tetragonal Ni$_{3}$P$_{2}$ [P$\bar{4}$m2, tetragonal] by HSE06 → density of states within about 0.2 eV of the Fermi level 0.416 states/eV per atom
Pb2Cd3SeTe4 [I4mm] by r2SCAN → volume 30 Å³/atom